DFT results

[scalar-relativistic r2SCAN] isolated system of one neutral yttrium atom and one neutral lanthanum atom, lowest state found, impact parameter b = 0, vs. Ecm (remark: not checked against measurements; r2SCAN's free La atom has a configuration that isn't the lowest in CCSD(T)): minimum approach distance at an energy of 1 eV = 2.114 Å, minimum approach distance at an energy of 3 eV = 2.009 Å, minimum approach distance at an energy of 10 eV = 1.797 Å, minimum approach distance at an energy of 30 eV = 1.550 Å, minimum approach distance at an energy of 100 eV = 1.249 Å
[scalar-relativistic Hartree-Fock] isolated system of one neutral carbon atom and one neutral tantalum atom, lowest state found, impact parameter b = 0, vs. Ecm (remark: not checked against measurements; lacks spin-orbit coupling, which matters here): minimum approach distance at an energy of 1 eV = 1.433 Å, minimum approach distance at an energy of 3 eV = 1.376 Å, minimum approach distance at an energy of 10 eV = 1.236 Å, minimum approach distance at an energy of 30 eV = 1.061 Å, minimum approach distance at an energy of 100 eV = 0.840 Å
[scalar-relativistic Hartree-Fock] isolated system of one neutral copper atom and one neutral ruthenium atom, lowest state found, impact parameter b = 0, vs. Ecm (remark: not checked against measurements): minimum approach distance at an energy of 1 eV = 2.119 Å, minimum approach distance at an energy of 3 eV = 1.898 Å, minimum approach distance at an energy of 10 eV = 1.607 Å, minimum approach distance at an energy of 30 eV = 1.332 Å, minimum approach distance at an energy of 100 eV = 1.049 Å, minimum approach distance at an energy of 300 eV = 0.817 Å
[scalar-relativistic MP2] isolated system of one neutral krypton atom and one neutral tungsten atom, lowest state found, impact parameter b = 0, vs. Ecm (remark: not checked against measurements; lacks spin-orbit coupling, which matters here): minimum approach distance at an energy of 1 eV = 2.387 Å, minimum approach distance at an energy of 3 eV = 2.083 Å, minimum approach distance at an energy of 10 eV = 1.752 Å, minimum approach distance at an energy of 30 eV = 1.483 Å, minimum approach distance at an energy of 100 eV = 1.183 Å
[scalar-relativistic r2SCAN] an isolated pair of neutral Al and Ni atoms, lowest electronic state found, head-on collision, by centre-of-mass energy (remark: not checked against measurements): minimum approach distance at an energy of 1 eV = 1.590 Å, minimum approach distance at an energy of 3 eV = 1.496 Å, minimum approach distance at an energy of 10 eV = 1.316 Å, minimum approach distance at an energy of 30 eV = 1.105 Å, minimum approach distance at an energy of 100 eV = 0.873 Å, minimum approach distance at an energy of 300 eV = 0.663 Å
[scalar-relativistic PBE0] isolated system of one neutral hydrogen atom and one neutral ruthenium atom, lowest state found, impact parameter b = 0, vs. Ecm (remark: not checked against measurements): minimum approach distance at an energy of 1000 eV = 0.1886 Å, minimum approach distance at an energy of 3000 eV = 0.101 Å
[scalar-relativistic r2SCAN] isolated system of one neutral sulfur atom and one neutral gold atom, lowest state found, impact parameter b = 0, vs. Ecm (remark: not checked against measurements): minimum approach distance at an energy of 1000 eV = 0.599 Å, minimum approach distance at an energy of 3000 eV = 0.4205 Å
[scalar-relativistic MP2] isolated system of one neutral krypton atom and one neutral mercury atom, lowest state found, impact parameter b = 0, vs. Ecm (remark: not checked against measurements): minimum approach distance at an energy of 1 eV = 2.570 Å, minimum approach distance at an energy of 3 eV = 2.223 Å, minimum approach distance at an energy of 10 eV = 1.845 Å, minimum approach distance at an energy of 30 eV = 1.529 Å, minimum approach distance at an energy of 100 eV = 1.216 Å, minimum approach distance at an energy of 300 eV = 0.963 Å
[scalar-relativistic MP2] isolated system of one neutral potassium atom and one neutral molybdenum atom, lowest state found, impact parameter b = 0, vs. Ecm (remark: not checked against measurements; less sure, as one determinant describes the pair poorly): minimum approach distance at an energy of 1 eV = 2.363 Å, minimum approach distance at an energy of 3 eV = 2.035 Å
[scalar-relativistic Hartree-Fock] isolated system of one neutral germanium atom and one neutral rubidium atom, lowest state found, impact parameter b = 0, vs. Ecm (remark: not checked against measurements): minimum approach distance at an energy of 1000 eV = 0.613 Å, minimum approach distance at an energy of 3000 eV = 0.4271 Å
[scalar-relativistic r2SCAN] isolated system of one neutral sodium atom and one neutral indium atom, lowest state found, impact parameter b = 0, vs. Ecm (remark: not checked against measurements): minimum approach distance at an energy of 1 eV = 2.159 Å, minimum approach distance at an energy of 3 eV = 1.904 Å, minimum approach distance at an energy of 10 eV = 1.553 Å, minimum approach distance at an energy of 30 eV = 1.266 Å, minimum approach distance at an energy of 100 eV = 0.993 Å, minimum approach distance at an energy of 300 eV = 0.742 Å
[scalar-relativistic ωB97M-V] isolated system of one neutral nickel atom and one neutral rhodium atom, lowest state found, impact parameter b = 0, vs. Ecm (remark: not checked against measurements): minimum approach distance at an energy of 1000 eV = 0.605 Å, minimum approach distance at an energy of 3000 eV = 0.4322 Å